Computed values

The (101) surface of Y2Sc4Sn3O2 (I4/mmm) (12.8 Å film) was studied in optB88-vdW, where its WF equals 2.6 eV.

Y2FeC2 (C2/m) was studied in r²SCAN (remark: doubtful), where its Voigt–Reuss–Hill shear modulus equals 61.66 GPa, its VRH-averaged elastic modulus E equals 154.5 GPa, its isotropic Poisson ratio (VRH) equals 0.253, its polycrystalline longitudinal elastic wave velocity v_l equals 5.881 km s⁻¹, its polycrystalline shear wave velocity equals 3.383 km s⁻¹ and its θ_D from the mean sound velocity equals 445.0 K.

a (100)-oriented tetragonal MgSeO₄ surface (I4̄) (10.8 Å thick layer) was studied in HSE, where its electron affinity (EA) equals 4.4 eV.

Within r2SCAN+D3(BJ)-ATM, the Cu_Hg defect in orthorhombic RbHg₂F₅ (Immm) (1/10 substitution) is found to have a net spin magnetic moment per cell of 1 μ_B and a largest on-site spin moment of 0.770 μ_B.